When Vac(Se) (q = 0) (next to 1 Ga and 3 Li) in Ga1 Li1 Se2 [R3m, No. 160] (periodic cell with 28 atoms) is calculated with DFT-PBE, the average outward displacement of the defect's nearest neighbors is -0.043 Å and the maximum atomic displacement in the host lattice is 0.542 Å.

We ran DFT-PBEsol on Ti3MoSi8 [C222] and found that its lattice parameter along the a axis is 4.721 Å, its lattice parameter b is 8.158 Å and its c-axis lattice parameter is 8.488 Å.

We ran LAK on Cd(Al) in ordered In₀.₅Al₀.₅P [P4̄m2, No. 115] (1 out of 8) and found that its calculated largest gap near EF is 2.341 eV and its calculated energy of the lowest unoccupied state relative to the highest occupied state is 0.000 eV. Measurements on In0.5Al0.5P (alloy, F-43m) find a smallest direct gap of 2.61 eV (film, 6e+17 carriers per cm³, p-type cladding layer in laser structure, photoreflectance).

We ran DFT-PBE on the (100) surface of SnSiO4 [C2] (9.9 Å film) and found that its ionization potential (IP) is 6.93 eV.